| Formula | Symmetry | Theory | Result |
|---|---|---|---|
| W7Tc5Zn2Si22 | Cmmm | r²SCAN | volume 13.2 Å³/atom |
| Zr5Al3C | P63/mcm | r²SCAN | equilibrium crystal shape (ECS) elongation 1.05; particle flatness (Wulff model) 1; percentage area of the main crystallographic form in the equilibrium habit 32 %; ⟨γ⟩_Wulff 1.82 J/m²; 5 nm particle formation energy -0.305 eV/atom; sphericity of the Wulff shape 0.97 |